Computed values

Calculations on a cadmium atom occupying a silver lattice site (Cd_Ag) (3-fold site) in Ag2VAsO6 (P-1) (1 of 8 replaced) with DFT-HSE06 yield a computed widest gap near the Fermi level of 1.206 eV, a computed gap between filled and empty levels of 0.925 eV, a net spin moment of the cell of 1 μB and a largest spin moment on one atom of 0.717 μB.